(101)-oriented alpha-cristobalite SiO2 with 4.9 surface NH2 sites per nm², band of the N-H stretch of NH2 bonded to Hf and Si (the higher in wavenumber of 2 such; one mode per cell) at the reacting site after the step N-H* + HfCl4 → N-HfCl3* + HCl, 1.6 nm² cell | rev-vdW-DF2 (remark: not checked against measurements; one of several forms of this termination; the product may have lower forms) | infrared intensity (per cell, field normal to the surface) 9.2 km/mol
ordered In0.125Al0.875N (#8), Bi_In defect, an ordered alloy | DD-RSH-CAM | distance from the Bi atom to its nearest neighbour, N (charge +2) 2.05 Å | displacement of the Bi atom from the lattice site (charge +2) 0.01 Å | distance from the Bi atom to its nearest neighbour, N (charge +1) 2.12 Å | displacement of the Bi atom from the lattice site (charge +1) 0.04 Å | distance from the Bi atom to its nearest neighbour, N (charge 0) 2.17 Å | displacement of the Bi atom from the lattice site (charge 0) 0.10 Å
initially bare Al(110), after adsorbing 2.2 H per nm², reaction H(g) → H(surface), 0.90 nm² cell | r2SCAN+rVV10 (remark: this method missed its lab check) | mean reaction energy (from zero up to this coverage) -2.32 eV
reaction MoO2(NH2)⁺(g) → MoO2(g) + NH2⁺(g) | ωB97M-V//ωB97X-D3(BJ) (remark: not checked against measurements) | dissociation energy at 0 K 6.68 eV
amorphous In-Ga-Zn oxide (In:Ga:Zn = 4:2:3), O atom (bonded to 2 In and 2 Zn at 1.94 to 2.23 Å), defect-free, quenched sample 5 | HSE06 on r2SCAN geometries (remark: such values missed their lab check; a learned potential made the glass) | quadrupole coupling C_Q of ¹⁷O -1.53 MHz
non-crystalline silicon oxycarbide containing 9 atom % C but no H (simulation cell Si42C10O64), reaction Si-O + HCl → Si-Cl + H-O of one molecule with one Si-O bond, at one 1.65 Å bond picked for a low transition state, with the attacked Si bonded to 3 O and 1 C, and the leaving O to 2 Si at an angle of 92° to the bond | transition-state theory on r2SCAN+rVV10 (remark: not checked against measurements; the glass is a bond-switching model; may be several orders of magnitude too high; the highest of 2 saddles; no tunnelling or back reaction) | log10 of the rate constant in s⁻¹ (once the molecule is beside the bond, 25 °C) 2.2 | log10 of the rate per bond in s⁻¹ (in equilibrium with the gas at 1 bar, 25 °C) 2.2
single water molecule incorporated molecularly or as two hydroxyl groups in amorphous indium gallium zinc oxide (In:Ga:Zn = 3:1:2), at a site beside a void where it rests at charge 0 as two hydroxyls, with O bonded to Zn at 1.90 Å, Zn at 1.96 Å, and O bonded to Zn at 1.93 Å, Zn at 2.04 Å, Zn at 2.13 Å, Fermi level at the conduction band minimum, against water vapour | r²SCAN (remark: a learned potential made the glass; not checked against measurements, and a related check on crystals missed; without dispersion; one site in one model; includes a lasting rearrangement of the glass) | formation energy (charge 0) -1.95 eV
gas-phase protolysis Si(CH3)3(N(CH3)2) + N2H4 → Si(CH3)2(N(CH3)2)(NHNH2) + CH4 | transition-state theory with Eckart tunneling on r2SCAN-D4//ωB97X-D3(BJ) (remark: the same calculation in ωB97M-V missed its lab check on rates) | log10 of the rate constant in cm³ molecule⁻¹ s⁻¹ (100 °C, high-pressure limit) -40.2 | log10 of the rate constant in cm³ molecule⁻¹ s⁻¹ (200 °C, high-pressure limit) -34.9 | log10 of the rate constant in cm³ molecule⁻¹ s⁻¹ (300 °C, high-pressure limit) -31.4 | log10 of the rate constant in cm³ molecule⁻¹ s⁻¹ (400 °C, high-pressure limit) -29.0
amorphous InGaZnO4, O atom (neighbours Ga at 1.93 Å (which has 5 O), In at 2.05 Å (5 O), In at 2.10 Å (6 O), Zn at 2.34 Å (5 O)), defect-free, quenched sample 1, 1 eV broadening, energy scale calibrated to ZnO's measured peak | LAK with a full core hole on r2SCAN geometries (remark: not checked against measurements; a learned potential made the glass) | peak cross-section of the O K-edge absorption (1st of 2 peaks) 0.96 Mb | peak cross-section of the O K-edge absorption (2nd of 2 peaks) 0.78 Mb
amorphous Al2O3 with 7.2 OH per nm², reaction O-H* + MoOF4 → O-MoOF3* + HF, 1.11 nm² cell | HSE06-D3(BJ)//r2SCAN+rVV10 (remark: r2SCAN+rVV10 missed its lab check on barriers; one patch of a glass that a learned potential made; other bonds change too; the slab has a lower form) | transition-state energy (relative to the separated reactants) -1.32 eV
Cu3Au-type HfRh3, r2SCAN structure | LAK + Boltzmann transport with a constant relaxation time (remark: the same calculation in r2SCAN missed its lab check on Hall coefficients for a constant mean free path) | ordinary weak-field Hall coefficient at 295 K (negative if electron-like) 1.95 ×10⁻¹⁰ m³/C
Cu (#225), brittle cleavage along a (111) sheet of Os solutes occupying Cu lattice sites, 4.52 Os per nm² or 1 per 4 primitive cells of the plane, neutral cell, cut between atomic planes 2.06 Å apart | RPBE on rescaled r2SCAN geometries (remark: the same calculation in r2SCAN missed its lab check; may be of another magnetic state) | change in the relaxed work of separation per Os atom (its segregation energy from the crystal to the new surface, negative if it embrittles) 0.57 eV | relative change in the relaxed work of separation (from the pure crystal's) 17.5 %